Within HISS, a (100) surface slab of SrMgPd (≈8-Å-thick layer) is found to have a calculated VBM–CBM gap of 0.00 eV.

ScNb2Si2(100) (P4/mbm) (13.7 Å thick) was studied in HSE06, where its calculated VBM–CBM gap equals 0.00 eV.

Zr2Nb2Pd(101) (I4/mmm) (9.8 Å thick) was studied in r2SCAN, where its E_surf equals 2.22 J/m^2.

Within PBEsol, a Ti-on-Y substitution in y-Y2Si2O7 (on 1 of 8 sublattice sites) is found to have a ΔE_sub of 3.52 eV.

Within TM, Cs2HfCl4Br2(110) (C2/m) (12.7 Å thick) is found to have an IP of 6.06 eV.

rock salt YSe (Fm-3m) was studied in vdW-DF3-opt2, where its density of states N(E) averaged over approximately EF ± 0.4 eV equals 0.478 states/eV per atom.

A neutral vacant Cs site (6-fold site) in glaserite-type Cs1.5Na0.5MoO4 (28-atom supercell, elemental reference states) was studied in r2SCAN, where its E_form equals 6.19 eV.

Ca4Cu3Zn (Pmm2) was studied in HSE06, where its density of states N(E) averaged over approximately EF ± 0.4 eV equals 0.491 states/eV per atom.

Pt substituting for Ru in BaRuIn3 (R-3m) (1 in 7) was studied in r2SCAN, where its ΔE_sub equals -0.70 eV.

Hf3Ta3Ir10 (P2/m) was studied in BEEF-vdW (remark: doubtful: it includes the strain energy of another functional's geometry), where its heat of formation equals -0.73 eV atom⁻¹.

Ga substituting for Au in Nb3Au (Pm-3n) (1 in 8) was studied in r2SCAN, where its lattice constant a equals 5.212 Å, its mean dopant–neighbour distance over the 12 closest atoms equals 2.855 Å and its ΔV/V (per-atom volumes) equals -0.315 %.

Within SOGGA, MAB phase Mo2AlB2 is found to have a density of states N(E) averaged over approximately EF ± 0.4 eV of 0.425 states/eV per atom.